Compound & Symmetry & Case & Method & Result \\
\hline
BaSr2Hf3O9 & P-3m1 & - & AM05 & ΔH$_f$ -3.5 eV atom⁻¹ \\
ordered W$_{0.5}$Mo$_{0.5}$Se$_2$ & - & 2D sheet & Stillinger-Weber (force field) & in-plane ⟨Y$_{2D}$⟩ 114.2 N/m \\